Calculated properties

- β-Mg$_{2}$Si, (110) face, 11.2 Å thick: SCAN (remark: doubtful: it includes the strain energy of another functional's geometry) surface formation energy 0.93 J/m2
- GaAl3PAs3 in Cm, (010) surface, 6.0 Å film: DFT-PBE calculated band gap 0.38 eV
- Pb$_{3}$GeI$_{8}$, atomically thin sheet: r2SCAN+D3(BJ) CBM depth below vacuum 3.72 eV
- LaBiOSe$_{2}$ in #129, (100) face, 4.1 Å thick: PET-OMat-S (machine-learned potential) surface formation energy 0.30 J/m2
- AgTlTe in #62, (010) face, 7.3 Å thick: DFT (LDA) CBM depth below vacuum 4.00 eV
- Ta2Mo2O11 in R-3m, sheet, 1 layer: HSE06@PBE calculated band gap 4.48 eV
- MoB$_{4}$ in #71: DFT-PBEsol average volume per atom 8.4 Å3/atom
- SnHfO$_{3}$ in #148, atomically thin sheet, 2 monolayers: DFT (LDA) CBM depth below vacuum 2.71 eV
- B$_{4}$SbP$_{3}$ in #215: DFT-PBEsol calculated band gap 0.80 eV
- Fe$_{3}$ZnC in #221: DFT-PBE net magnetic moment μ 0.82 μB per atom
- BaC$_{2}$N$_{2}$S$_{2}$ in #15, $\mathrm{V_{N}}^{0}$, supercell of 28 atoms: DFT (LDA) cell spin magnetic moment 1 μB, maximum spin magnetic moment on a single atom 0.580 μB
- AlIn$_{3}$SbAs$_{3}$ in #160: MACE-MPA-0 (machine-learned potential) E$_{form}$ -0.24 eV per atom